Calculated properties

Q: What does r²SCAN give for ScRhP [P-62m]?
A: The density is 6.57 g/cm^3, the energy relative to competing phases is 8 meV per atom and the density of states at the Fermi level is 0.64 per eV per atom.

Task: estimate the PBE result for cubic LaBr [Fm-3m].
Answer: density 6.33 g/cm^3, energy relative to competing phases 138 meV per atom, cohesive energy (E_coh) 4.03 eV atom⁻¹ and density of states at the Fermi level 0.83 per eV per atom

Q: What does PBE+U give for orthorhombic LiCoF4 [Pnc2]?
A: The density is 3.53 g/cm^3.

Task: estimate the PBE result for CsAg [Pm-3m].
Answer: density 4.30 g/cm^3, energy relative to competing phases 63 meV per atom, cohesive energy (E_coh) 1.56 eV atom⁻¹ and density of states at the Fermi level 0.04 per eV per atom

Task: estimate the r2SCAN+rVV10 result for cubic CsRbCl2 [Fm-3m].
Answer: density 3.77 g/cm^3, energy relative to competing phases 13 meV per atom and cohesive energy (E_coh) 3.36 eV atom⁻¹

Task: estimate the r²SCAN result for monoclinic Mn2Pt3(CN)6 [C2/m].
Answer: density 6.50 g/cm^3, energy relative to competing phases 250 meV per atom, cohesive energy (E_coh) 5.71 eV atom⁻¹ and density of states at the Fermi level 0.11 per eV per atom

Task: estimate the r2SCAN+rVV10 result for hexagonal CsMgSb [P63/mmc].
Answer: density 3.83 g/cm^3 and cohesive energy (E_coh) 2.42 eV atom⁻¹

Task: estimate the PBE result for Ta2Ni [P6222].
Answer: density 14.77 g/cm^3, energy relative to competing phases 19 meV per atom, cohesive energy (E_coh) 7.24 eV atom⁻¹ and density of states at the Fermi level 0.94 per eV per atom

Task: estimate the r²SCAN result for K5Ni2Sn5As6 [P3m1].
Answer: density 4.58 g/cm^3, energy relative to competing phases 57 meV per atom, cohesive energy (E_coh) 3.03 eV atom⁻¹ and density of states at the Fermi level 0.28 per eV per atom

Task: estimate the PBE result for cubic Ce3InH [Pm-3m].
Answer: density 7.53 g/cm^3, energy relative to competing phases 16 meV per atom, cohesive energy (E_coh) 3.83 eV atom⁻¹ and density of states at the Fermi level 2.49 per eV per atom

Task: estimate the r²SCAN result for orthorhombic CsOH [Cmc21].
Answer: density 4.47 g/cm^3, energy relative to competing phases -170 meV per atom and cohesive energy (E_coh) 3.36 eV atom⁻¹

Task: estimate the PBE result for tetragonal Ti2Nb3 [I4/mmm].
Answer: density 7.05 g/cm^3, energy relative to competing phases 62 meV per atom, cohesive energy (E_coh) 6.24 eV atom⁻¹ and density of states at the Fermi level 2.04 per eV per atom

Task: estimate the r²SCAN result for tetragonal NpP2 [I4mm].
Answer: density 8.31 g/cm^3, energy relative to competing phases 71 meV per atom, cohesive energy (E_coh) 4.70 eV atom⁻¹ and density of states at the Fermi level 0.34 per eV per atom

Task: estimate the r²SCAN result for LiLa2H4 [I4/mmm].
Answer: density 5.13 g/cm^3, energy relative to competing phases 127 meV per atom and density of states at the Fermi level 0.35 per eV per atom

Task: estimate the r2SCAN+rVV10 result for tetragonal CdBe3Te4 [I-42m].
Answer: density 5.38 g/cm^3, energy relative to competing phases 37 meV per atom and cohesive energy (E_coh) 3.31 eV atom⁻¹

Task: estimate the r2SCAN+U result for orthorhombic FeSbOF6 [Imma].
Answer: density 3.52 g/cm^3 and energy relative to competing phases 96 meV per atom